Computed values

r2SCAN predicts that MnPt14Ga in Amm2 has a mean Bader charge (Mn) of 1.07 e, a mean Bader charge (Pt) of -0.14 e and a mean Bader charge (Ga) of 0.86 e.
r2SCAN predicts that Y4Pd3Si in Pmm2 has a mean Bader charge (Y) of 1.66 e, a mean Bader charge (Pd) of -1.67 e and a mean Bader charge (Si) of -1.61 e.
r2SCAN+rVV10 predicts that CuInAt4 in I-4 has a mean Bader charge (Cu) of 0.28 e, a mean Bader charge (In) of 0.92 e and a mean Bader charge (At) of -0.30 e.
r2SCAN predicts that Pd12Cu6Te in R-3 has a mean Bader charge (Pd) of -0.17 e, a mean Bader charge (Cu) of 0.26 e and a mean Bader charge (Te) of 0.46 e.